{"formula": "PdMg4Y", "sg": "Pmma", "xc": "r²SCAN", "interband ε2 (3 eV)": 7.0, "interband ε2 (5 eV)": 4.0}
{"formula": "Sc2AsTe", "sg": "P63/mmc", "xc": "r²SCAN", "interband ε2 (3 eV)": 9.7, "interband ε2 (5 eV)": 8.1}
{"formula": "Ir2MgLa2", "sg": "P4/mbm", "xc": "r²SCAN", "interband ε2 (3 eV)": 16, "interband ε2 (5 eV)": 7.9}
{"formula": "Zn2La3Ca", "sg": "Pmc2_1", "xc": "r²SCAN", "interband ε2 (3 eV)": 7.7, "interband ε2 (5 eV)": 4.9}
{"formula": "Rh2HfSc", "sg": "P4/mmm", "xc": "r²SCAN", "interband ε2 (3 eV)": 7.4, "interband ε2 (5 eV)": 13}
{"formula": "ScZr6In", "sg": "P-6m2", "xc": "r²SCAN", "interband ε2 (0.5 eV)": 95, "interband ε2 (0.75 eV)": 76, "interband ε2 (1 eV)": 56, "interband ε2 (1.25 eV)": 40, "interband ε2 (1.5 eV)": 29, "interband ε2 (2 eV)": 24}
{"formula": "Al11Mg", "sg": "P6/mmm", "xc": "r²SCAN", "interband ε2 (0.5 eV)": 240, "interband ε2 (0.75 eV)": 133, "interband ε2 (1 eV)": 95, "interband ε2 (1.25 eV)": 50, "interband ε2 (1.5 eV)": 32, "interband ε2 (2 eV)": 17}
{"formula": "Ga3Ir2Rh", "sg": "P4/mmm", "xc": "r²SCAN", "interband ε2 (0.5 eV)": 24, "interband ε2 (0.75 eV)": 23, "interband ε2 (1 eV)": 26, "interband ε2 (1.25 eV)": 21, "interband ε2 (1.5 eV)": 19, "interband ε2 (2 eV)": 16}
{"formula": "Cu4MgLa5", "sg": "P4/mmm", "xc": "r²SCAN", "interband ε2 (3 eV)": 8.2, "interband ε2 (5 eV)": 6.6}
{"formula": "ZnPt5P", "sg": "P4/mmm", "xc": "r²SCAN", "interband ε2 (3 eV)": 14, "interband ε2 (5 eV)": 6.4}
{"formula": "AlZr2Si3", "sg": "Amm2", "xc": "r²SCAN", "interband ε2 (0.5 eV)": 34, "interband ε2 (0.75 eV)": 29, "interband ε2 (1 eV)": 26, "interband ε2 (1.25 eV)": 26, "interband ε2 (1.5 eV)": 22, "interband ε2 (2 eV)": 20}
{"formula": "Pt2AgSe4", "sg": "Fd-3m", "xc": "r²SCAN", "interband ε2 (0.5 eV)": 26, "interband ε2 (0.75 eV)": 8.6, "interband ε2 (1 eV)": 6.6, "interband ε2 (1.25 eV)": 3.7, "interband ε2 (1.5 eV)": 7.7, "interband ε2 (2 eV)": 13}
{"formula": "Nb5B2As", "sg": "I4/mcm", "xc": "r²SCAN", "interband ε2 (0.5 eV)": 68, "interband ε2 (0.75 eV)": 50, "interband ε2 (1 eV)": 40, "interband ε2 (1.25 eV)": 30, "interband ε2 (1.5 eV)": 27, "interband ε2 (2 eV)": 22}
{"formula": "AlCrSi", "sg": "Fdd2", "xc": "r²SCAN", "interband ε2 (3 eV)": 13, "interband ε2 (5 eV)": 24}
{"formula": "Sr3Ag2Ge3", "sg": "Cmcm", "xc": "r²SCAN", "interband ε2 (3 eV)": 10, "interband ε2 (5 eV)": 5.6}
{"formula": "Hg3Au2Ca2", "sg": "Cmmm", "xc": "r²SCAN", "interband ε2 (3 eV)": 6.0, "interband ε2 (5 eV)": 4.4}